Computed values

FePt₉Sc₂ (space group P4/mmm) | r²SCAN | net spin moment: 0.4 μB per atom